Calculated properties

With HSE06 hybrid DFT, we obtain for K2NiNp3O12 (C2/m) a calculated energy gap of 2.7 eV.

Calculations on LaAg2Sn (Fm-3m) with r2SCAN meta-GGA yield a volume-specific absorption cross-section σ_abs/V of a small sphere in H₂O (400–700 nm) of 21 μm²/μm³ and a volume-specific absorption cross-section σ_abs/V of a small sphere in H₂O (700–1350 nm) of 5.8 μm²/μm³.